Calculations on a C atom (in C12H31MoN4, which has no bond to the surface; bonded to 3 H and N; C-N 1.45 Å) of reacted Mo(NtBu)2(NMe2)2 (turned into C12H31MoN4 (with H from the slab, with no bond to the surface)) on Ru(0001) with 1 ML of H in fcc sites (θ = 0.63 nm⁻²) with r²SCAN ΔSCF on r²SCAN+rVV10 geometries (remark: not checked against measurements; other products may be lower; a charge-transfer final state, so the main line may lie higher) yield a core-level C 1s binding-energy shift (relative to C bonded to 3 H and N in gaseous Mo(NtBu)2(NMe2)2, after adding the adsorbate-free surface's work function) of 0.16 eV and a final-state (screening) part of the C 1s shift (relative to C bonded to 3 H and N in gaseous Mo(NtBu)2(NMe2)2, after adding the adsorbate-free surface's work function) of -1.50 eV.

Calculations on interstitial Pd in gamma-InSe (R3m) with r²SCAN+rVV10 with HSE06 band edges (remark: a lower state may be missing; such peaks were too low in GaN) yield a PL peak position for radiative electron capture by the +1 charge state of 0.91 eV.

Calculations on the reaction Ir(C2H4)2(acac)* → Ir(C2H4)(acac)* + C2H4* on Ir(211) precovered with 7.7 NH per nm² (1.82 nm² cell, acac: acetylacetonate) with RPBE//rev-vdW-DF2 (remark: the barrier may be far too high, as the path may not begin at the reactant's lowest pose; any barrier to entering the layer is left out) yield an ETS relative to the gas-phase reactant of 1.16 eV.

With HSE06-D3(BJ)//r²SCAN+rVV10, we obtain for the reaction O-AlMe2* + MeNH2 → O-AlMe(NHMe)* + CH4 (co-reactant's ligand exchange; following O-H* + AlMe3 → O-AlMe2* + CH4; the grafted Al is bonded to one O and one OH of the surface) on hydroxylated α-cristobalite SiO2(101) (single silanols, 4.9 OH/nm²) (cell area 1.63 nm²) (remark: not checked against measurements; includes a rearrangement of the surface) an E(pre-reaction complex) − E(surface) − E(gas-phase reactant) of -1.19 eV.

Calculations on Au_Si–Fe_i in silicon (Si) (charge -1, spin 2, about Cs symmetry, nucleus: Si with 4 Si at 2.33 to 2.43 Å and 1 Fe at 2.41 Å, 2.41 Å from the atom with the most spin, mean of 2 alike) with HSE06 (remark: the ground state is unsure) yield a net spin within the atom's Voronoi cell of 0.045 electrons, a l = 0 projected spin population in the atom's PAW sphere of -0.002 electrons, a local p-channel spin population (PAW-sphere projection) of 0.012 electrons and a d-orbital spin population in the atom's PAW sphere of 0.005 electrons.

Calculations on the band of the Hf-O stretch of O bonded to Hf and Si (the higher in wavenumber of 2 such; one mode per cell) at the reacting site after the step O-H* + SiH3(NSi2H6) → O-SiH3* + disilazane on hydroxylated (-111)-oriented monoclinic HfO2 surface with 2.3 × 10¹⁴ terminal and 2.3 × 10¹⁴ bridging OH per cm² (1.3 nm² surface cell) with PBEsol (remark: such values missed their lab check in r2SCAN+rVV10; the product may have lower forms) yield a harmonic wavenumber of 592 cm⁻¹.

With r2SCAN, we obtain for ZnO (P63mc) with I on 1.39% of the O sites (5.9×10²⁰ cm⁻³) (periodic array of neutral dopants, at the undoped r2SCAN lattice) (remark: not checked against measurements) a SOC-induced change in EF − E_CBM (undoped host, rigid-band approximation, same electron concentration) of 0.000 eV.

Calculations on a Ti atom (in ClHOTi; bonded to O and Cl, and to 2 O of the surface) of the adsorbed product of the step (O)2TiCl2* + H2O → (O)2TiCl(OH)* + HCl (earlier: TiCl4 binds at O-H and loses Cl as HCl, then the grafted group loses Cl as HCl to another O-H) on TiO2(001) (anatase, hydroxylated, terminal OH at 4.7 nm⁻²) (θ = 0.78 nm⁻²) with HSE06 ΔSCF on r²SCAN+rVV10 geometries (remark: not checked against measurements; the real surface's full reconstruction is left out; the product may have lower forms; less sure for a transition metal in a compound) yield a Ti 2p3/2 BE shift from Ti with 4 bonded Cl neighbors in TiCl4 vapor of -1.77 eV.

Calculations on the gas-phase ligand exchange Rh(MeCp)(chd) + AlCl3 → Rh(chd)Cl + Al(MeCp)Cl2 (chd: 1,3-cyclohexadiene) with r²SCAN-D4//ωB97X-D3(BJ) (remark: not checked against measurements; one step's saddle wasn't found in DFT) yield an enthalpy of the singlet transition state for step 1 of 2 relative to the separated reactants at 298 K of -24.1 kJ/mol.

Calculations on an Ga3≡N• dangling bond near the Si3N4/polar GaN interfaces (0.9 Å into the GaN from interface 2, the N face, (000-1), of GaN against Si3N4, total charge 0, reaction: N• + H2 → N-H + H) with r2SCAN (remark: one path at one site in one model; an end point may not be fully relaxed; not checked against measurements) yield a reaction energy referenced to isolated reactants, with the products fully separated of -0.16 eV.

Calculations on the gas-phase formation of SnCl4 and CH4 from Sn(CH3)Cl3 and HCl by protonolysis with ωB97X-D3(BJ) yield a first reactant's reacting Sn–C bond length of 2.10 Å, a Mayer bond order of the first reactant's reacting tin–carbon bond of 1.08, a Hirshfeld charge of Sn in the first reactant of 0.56 e, a H–Cl interatomic distance for the bond undergoing reaction in the second reactant of 1.28 Å and a Mayer bond order in reactant 2 of the H–Cl bond involved in the reaction of 0.99.

Calculations on the ligand transfer O* + CCl4 → O-CCl3* + Cl*, which hands Cl to a top Ga atom (originally bonded to 3 O) on bare β-Ga2O3(010) (1.37 nm² cell) with r²SCAN+rVV10 (remark: includes a rearrangement of the surface; the surface is metastable, as it has a lower form) yield a zero-point correction to ΔEr, infinitely separated reactants to product of 0.05 eV.